{"compound": "(001)-oriented polar orthorhombic ZrO₂ (space group Pca2_1) between short-circuited (110)-oriented molybdenum electrodes", "system": "8 cation planes thick, bcc Mo strained to fit the film, abrupt single-domain model, polarization counted from cubic fluorite, with 1 O added for each outermost cation at its top interface, polarized away from the top interface", "method": "r²SCAN+rVV10", "remark": "not checked against measurements", "zero-field Pz of the mid-film structure (cubic fluorite reference) [μC cm⁻²]": 50.4, "electric flux density D at mid-thickness of the film [μC cm⁻²]": 49.6, "εzz at the film center (relative to bulk at the same in-plane lattice) [%]": 0.0, "mean cation–anion relative polar displacement along the plane normal in the bulk [Å]": 0.29}
{"compound": "shorted capacitor of polar (Pca21) Hf0.5Zr0.5O2 (001) on Ti-ended TiN(111) and under Al(111)", "system": "8 cation planes thick, ordered alloy, rock-salt TiN and fcc Al strained to fit the film, abrupt single-domain model, polarization counted from cubic fluorite, polarized away from the top interface", "method": "r²SCAN+rVV10", "remark": "not checked against measurements; the top electrode is strained by up to 6.9%; an electrode reconstructed; the film became distorted at an interface", "zero-field Pz of the mid-film structure (cubic fluorite reference) [μC cm⁻²]": 46.0, "electric flux density D at mid-thickness of the film [μC cm⁻²]": 43.6, "εzz at the film center (relative to bulk at the same in-plane lattice) [%]": 0.3}
{"compound": "wurtzite-phase AlN(0001) layer between two vanadium (111) contacts held at the same potential", "system": "8 cation layers, mismatch taken up by straining the bcc V, abrupt interfaces, no domain walls", "method": "r²SCAN+rVV10", "remark": "not checked against measurements; an electrode reconstructed", "out-of-plane polarization Pz of the film's central structure, evaluated at zero field with the nonpolar layered hexagonal phase as the reference [μC cm⁻²]": 134.7, "electric flux density D at mid-thickness of the film [μC cm⁻²]": 134.1, "εzz at the film center (relative to bulk at the same in-plane lattice) [%]": 0.1}
{"compound": "(001)-oriented polar orthorhombic Hf₀.₅Zr₀.₅O₂ (space group Pca2_1) between short-circuited (110)-oriented tungsten electrodes", "system": "8 cation planes thick, ordered alloy, bcc W strained to fit the film, abrupt single-domain model, polarization counted from cubic fluorite, with Mo in place of all the outermost cations and 1 O added for each outermost cation at its top interface, polarized toward the top interface", "method": "r²SCAN+rVV10", "remark": "not checked against measurements", "zero-field Pz of the mid-film structure (cubic fluorite reference) [μC cm⁻²]": 60.2, "electric flux density D at mid-thickness of the film [μC cm⁻²]": 61.9, "εzz at the film center (relative to bulk at the same in-plane lattice) [%]": -0.3, "mean cation–anion relative polar displacement along the plane normal in the bulk [Å]": 0.29}
{"compound": "shorted capacitor of tetragonal (P4mm) BaTiO₃ (001) on SrO-ended SrRuO₃(001) and under Au(001)", "system": "17 cation layers ending in TiO₂, cubic perovskite SrRuO₃ and fcc Au coherently strained to the film, ideal abrupt interfaces, single-domain, P ↓ spontaneously reversed from P ↑", "method": "r²SCAN+rVV10", "remark": "not checked against measurements; a band edge is near the Fermi level in r2SCAN+rVV10, so carriers may spill into the film", "zero-field out-of-plane polarisation of the structure at the centre of the film [μC cm⁻²]": 33.4}
{"compound": "a shorted capacitor of tetragonal (P4mm) PbZr0.5Ti0.5O3 (001) between Ir-ended IrAl(001) electrodes", "system": "17 cation planes thick, ending in PbO, ordered alloy, CsCl-type IrAl strained to fit the film, abrupt single-domain model", "method": "r²SCAN+rVV10", "remark": "not checked against measurements; the electrode is strained by up to 5.7%", "zero-field out-of-plane polarisation of the structure at the centre of the film [μC cm⁻²]": 85.8, "electric flux density D at mid-thickness of the film [μC cm⁻²]": 86.1, "εzz at the film center (relative to bulk at the same in-plane lattice) [%]": 0.2}
{"compound": "ferroelectric o-phase (Pca21) ZrO₂ (001) layer between two grounded Ti-terminated TiN (111) contacts", "system": "8 cation planes thick, rock-salt TiN strained to fit the film, abrupt single-domain model, polarization counted from cubic fluorite, with 1/2 N added for each outermost cation at its top interface, polarized toward the top interface", "method": "r²SCAN+rVV10", "remark": "not checked against measurements", "zero-field Pz of the mid-film structure (cubic fluorite reference) [μC cm⁻²]": 48.8, "electric flux density D at mid-thickness of the film [μC cm⁻²]": 47.7, "εzz at the film center (relative to bulk at the same in-plane lattice) [%]": 0.2, "mean cation–anion relative polar displacement along the plane normal in the bulk [Å]": 0.29}
{"compound": "wurtzite-phase AlN(0001) layer between two platinum (111) contacts held at the same potential", "system": "8 cation planes thick, fcc Pt strained to fit the film, abrupt single-domain model, with 1/3 N added for each outermost cation at its top interface, polarized away from the top interface", "method": "r²SCAN+rVV10", "remark": "not checked against measurements; an electrode reconstructed", "out-of-plane polarization Pz of the film's central structure, evaluated at zero field with the nonpolar layered hexagonal phase as the reference [μC cm⁻²]": 137.4, "electric flux density D at mid-thickness of the film [μC cm⁻²]": 139.6, "εzz at the film center (relative to bulk at the same in-plane lattice) [%]": 0.1}
{"compound": "wurtzite-phase Ga₀.₆₇Sc₀.₃₃N(0001) layer between two rhodium (111) contacts held at the same potential", "system": "8-cation-layer monodomain film, zigzag-chain ordering of the minority cation, abrupt interfaces, face-centered cubic rhodium strained to match", "method": "r²SCAN+rVV10", "remark": "not checked against measurements", "out-of-plane polarization Pz of the film's central structure, evaluated at zero field with the nonpolar layered hexagonal phase as the reference [μC cm⁻²]": 115.9, "electric flux density D at mid-thickness of the film [μC cm⁻²]": 116.8, "εzz at the film center (relative to bulk at the same in-plane lattice) [%]": 0.1, "mean cation–anion relative polar displacement along the plane normal in the bulk [Å]": 0.58}
{"compound": "a shorted capacitor of tetragonal (P4mm) KNbO3 (001) between Ni-ended NiAl(001) electrodes", "system": "16 cation planes thick, ending in NbO2 below and KO above, CsCl-type NiAl strained to fit the film, abrupt single-domain model, polarized toward the top interface, reached by spontaneous reversal from the opposite polarity", "method": "r²SCAN+rVV10", "remark": "not checked against measurements; carriers spilled into the film in r2SCAN+rVV10, so barriers and fields reflect a pinned band edge, not the interface", "zero-field out-of-plane polarisation of the structure at the centre of the film [μC cm⁻²]": 35.8}
{"compound": "wurtzite-phase Al₀.₆₇Sc₀.₃₃N(0001) layer between two molybdenum (110) contacts held at the same potential", "system": "8 cation planes thick, ordered alloy with zigzag chains of the rarer cation, bcc Mo strained to fit the film, single domain, with 1/3 F added for each outermost cation at its top interface, polarized toward the top interface", "method": "r²SCAN+rVV10", "remark": "not checked against measurements", "out-of-plane polarization Pz of the film's central structure, evaluated at zero field with the nonpolar layered hexagonal phase as the reference [μC cm⁻²]": 108.3, "electric flux density D at mid-thickness of the film [μC cm⁻²]": 109.3, "εzz at the film center (relative to bulk at the same in-plane lattice) [%]": 0.4, "mean cation–anion relative polar displacement along the plane normal in the bulk [Å]": 0.50}